Simulation summary

1. gaseous GaCl2(NH2), name: amidodichlorogallium: ωB97M-V//ωB97X-D3(BJ) (remark: not checked against measurements) adiabatic ionization energy 9.81 eV, adiabatic electron affinity EA_ad 1.14 eV, vertical detachment energy (VDE) of the anion 2.68 eV